DFT results

monoclinic GeSeS (Cc); GGA-PBE; excess enthalpy over a mechanical mixture of Fdd2 GeSe2 and Fdd2 GeS2: 0.704 meV atom⁻¹